When fcc vanadium dihydride (no spin) is calculated with r2SCAN, the D_calc is 4.79 g/cm3, the cohesive energy per atom is 3.35 eV atom⁻¹ and the total DOS at the Fermi energy is 0.443 per eV per atom. In the lab, VH2 (Fm-3m) shows a density of 4.55 g/cm³ and a cohesive energy of 3.42 eV per atom.
We ran r²SCAN+rVV10 on orthorhombic Bi3 In1 Zn3 (space group C222) and found that its D_calc is 7.59 g/cm3, its ΔE vs. competing phases is 148 meV atom⁻¹, its cohesive energy per atom is 2.05 eV atom⁻¹ and its total DOS at the Fermi energy is 0.25 per eV per atom.
When monoclinic B2 Ta1 Zr4 (space group P2₁/m) is calculated with r2SCAN, the D_calc is 7.93 g/cm3, the ΔE vs. competing phases is 40 meV atom⁻¹, the cohesive energy per atom is 6.60 eV atom⁻¹ and the total DOS at the Fermi energy is 0.53 per eV per atom.
We ran r2SCAN on tetragonal Au2 Ga2 O4 Si1 (space group P4̄) and found that its D_calc is 8.03 g/cm3, its ΔE vs. competing phases is 398 meV atom⁻¹ and its cohesive energy per atom is 4.59 eV atom⁻¹.